Simulation summary

* Hf3CoAl3Si2 in P-62m: r2SCAN states at the Fermi level per eV per atom of its element (Hf 5d) 0.79, states at the Fermi level per eV per atom of its element (Co 3d) 0.55, states at the Fermi level per eV per atom of its element (Al 3p) 0.13, states at the Fermi level per eV per atom of its element (Si 3p) 0.068
* Au8Zn2Si in Immm: r2SCAN states at the Fermi level per eV per atom of its element (Au 5d) 0.085, states at the Fermi level per eV per atom of its element (Zn 3d) 0.004, states at the Fermi level per eV per atom of its element (Si 3p) 0.39